Calculated properties

With N12, we obtain for the Ga$_{Cd}$ defect in chalcopyrite CdGeAs$_2$ (1 out of 8) a ΔE$_{sub}$ of 0.08 eV.

Calculations on Sr substituting for Cd in CdIn2O4 in I41/amd (1 in 4) with DFT-LDA (remark: doubtful: it includes the strain energy of another functional's geometry) yield a ΔE$_{sub}$ of -3.67 eV.

With HSE06 hybrid DFT, we obtain for Sb substituting for Ta in B-Ta2O5 in C2/c (1 in 8) a ΔE$_{sub}$ of 5.72 eV.

Calculations on a vanadium-for-Hf substitution in rhombohedral HfNb$_3$WC$_5$ in R3m, no. 160 (1 out of 4) with HSE06 hybrid DFT (remark: doubtful: the cells may differ in a second way, such as a distortion that only some of them made, so their differences needn't come from the stated change) yield a ΔE$_{sub}$ of 1.70 eV.

With rVV10, we obtain for the Sb$_{As}$ defect (site 2 of 2) in orpiment (As$_2$S$_3$) (1 out of 16) a ΔE$_{sub}$ of -0.21 eV.

Calculations on the Cd$_{Hg}$ defect in monoclinic Cu$_2$HgSnSTe$_3$ in Cm, no. 8 (1 out of 4) with r2SCAN+SOC (remark: doubtful: it includes the strain energy of another functional's geometry) yield a ΔE$_{sub}$ of -0.69 eV.

With GGA-PBEsol, we obtain for the Cd$_{In}$ defect in tetragonal Au$_6$In in P4/mmm, no. 123 (1 out of 4) a ΔE$_{sub}$ of -0.06 eV.

With HSE06 hybrid DFT, we obtain for the As$_{S}$ defect in monoclinic CdHg$_2$SSe$_2$ in Cm, no. 8 (1 out of 6) a ΔE$_{sub}$ of 2.01 eV.

With WC, we obtain for the Co$_{Ni}$ defect (site 3 of 3) in hexagonal WNi$_7$ in P$\bar{6}$m2, no. 187 (1 out of 21) (remark: doubtful: it includes the strain energy of another functional's geometry) a ΔE$_{sub}$ of 0.16 eV.

Calculations on the Cl$_{C}$ defect (site 2 of 2) in rhombohedral Ti$_5$C$_4$N in R$\bar{3}$m, no. 166 (1 out of 16) with HSE06 hybrid DFT yield a ΔE$_{sub}$ of 1.71 eV.

Calculations on Sc substituting for Zr (18-fold site) in Zr2Co12P7 in P-6 (1 in 4) with GGA-PBEsol yield a ΔE$_{sub}$ of -0.15 eV.

Calculations on the Mg$_{Zn}$ defect (next to 3 In and 6 Sc) in trigonal ScZnIn in P31m, no. 157 (1 out of 9) with r2SCAN meta-GGA yield a ΔE$_{sub}$ of 0.57 eV.

With TM, we obtain for the Ga$_{Mo}$ defect in Cr3Si-type Mo$_3$Sn (1 out of 24) (remark: doubtful: it includes the strain energy of another functional's geometry) a ΔE$_{sub}$ of 0.94 eV.

Calculations on the N$_{O}$ defect (site 2 of 6) in orthorhombic MgScTaO$_5$ in Amm2, no. 38 (1 out of 30) with r2SCAN+rVV10 (remark: doubtful: it includes the strain energy of another functional's geometry) yield a ΔE$_{sub}$ of 5.31 eV.

With GGA-PBEsol, we obtain for Hg substituting for Ga in TiCoPdGa in F-43m (1 in 8) (remark: doubtful) a ΔE$_{sub}$ of 1.16 eV.

Calculations on a Cs-for-Ba substitution in barium nickel trioxide in P6$_{3}$mc (1/6 substitution) with r2SCAN meta-GGA (remark: doubtful) yield a ΔE$_{sub}$ of 5.13 eV.

With GGA-PBEsol, we obtain for the Cr$_{Mo}$ defect (site 2 of 3) in cubic Nb$_9$Mo$_7$ in Pm$\bar{3}$m, no. 221 (1 out of 14) a ΔE$_{sub}$ of 0.55 eV.

Calculations on the N$_{Se}$ defect (site 3 of 4) in 6R-TaSe$_2$ in R3m, no. 160 (1 out of 16) with rVV10 yield a ΔE$_{sub}$ of 0.54 eV.

With PBEsol+D3(BJ), we obtain for Ag substituting for Mg in Li2CaMgCl6 in R3 (1 in 4) (remark: doubtful: it includes the strain energy of another functional's geometry) a ΔE$_{sub}$ of 5.31 eV.

Calculations on Hf substituting for Sr (9-fold site) in Sr2Ir2InSi in P4mm (1 in 8) with rev-vdW-DF2 (remark: doubtful: it includes the strain energy of another functional's geometry) yield a ΔE$_{sub}$ of 0.57 eV.

Calculations on the Al$_{Zn}$ defect in monoclinic Sr$_2$ZnNSb in P2$_1$/m, no. 11 (1 out of 8) with MACE-MPA-0 (machine-learned potential) yield a ΔE$_{sub}$ of -0.30 eV.

Calculations on the Fe$_{Pt}$ defect in cubic V$_7$Pt in Im$\bar{3}$m, no. 229 (1 out of 4) with HSE06 hybrid DFT yield a ΔE$_{sub}$ of 2.25 eV.

With SG4, we obtain for the C$_{N}$ defect (3-fold site) in h-W$_2$N$_3$ (1 out of 24) (remark: doubtful: it includes the strain energy of another functional's geometry) a ΔE$_{sub}$ of 2.41 eV.

With r2SCAN meta-GGA, we obtain for the S$_{Se}$ defect (site 2 of 4) in rhombohedral MgCd$_5$Se$_6$ in R3, no. 146 (1 out of 12) a ΔE$_{sub}$ of -0.09 eV.